{"formula": "WMoSe2Te2", "sg": "P-6m2", "xc": "DFT-PBE", "remark": "doubtful", "orientationally averaged effective hole mass (harmonic average) [mₑ]": 0.939}
{"formula": "BaBrI", "case": "two-dimensional crystal", "xc": "PBE+D3(BJ)", "orientationally averaged effective hole mass (harmonic average) [mₑ]": 1.411}
{"formula": "SrMg2Bi2", "sg": "P-3m1", "xc": "PBE+D3(BJ)", "orientationally averaged effective hole mass (harmonic average) [mₑ]": 0.097}
{"formula": "Mo3S5Te", "case": "two-dimensional crystal, +0.5% biaxial strain in its plane", "xc": "GFN1-xTB (tight binding)", "orientationally averaged effective hole mass (harmonic average) [mₑ]": 1.454, "total energy per atom referenced to zero strain [meV per atom]": 0.465, "avg. in-plane σ_2D (tension > 0) [N/m]": 0.476}